compound & case & theory & percentage ratio of third-order to harmonic forces under classical thermal sampling & percent of heat-carrying phonon scattering due to four-phonon processes & percentage of lattice thermal conductivity from wave-like tunnelling \\
\hline
α-AgGaO$_{2}$ & at 600 kelvin & r²SCAN & 24 & 19 & 3 \\